With the RPA on a second structure type (on r²SCAN's orbitals), we obtain for rocksalt BaPo a relative energy of the zinc-blende form by the RPA of 383 meV per atom and an absolute RPA energy difference from the zinc-blende form of 383 meV per atom.